Simulation summary

| Compound | Symmetry | System | Theory | Computed band gap after filling with hydrogen [eV] |
|---|---|---|---|---|
| KTh4As5 | R-3m | element: H | r²SCAN | 0.55 |